Task: estimate the HSE06 result for Mg(IO₃)(IO₄) (Pmn2₁).
Answer: calculated band gap 3.65 eV

Task: estimate the HSEsol result for GeTe₂ (I-42d).
Answer: calculated direct band gap 1.65 eV, mass density 5.42 g/cc and formation energy with respect to competing phases 27 meV per atom

Task: estimate the PBE result for Mn₂Co₃NiGe₂ (I-42d).
Answer: formation energy per atom -0.21 eV per atom

Task: estimate the r2SCAN+rVV10 result for AcCuO₂ (R-3m).
Answer: volume 19.6 Å^3/atom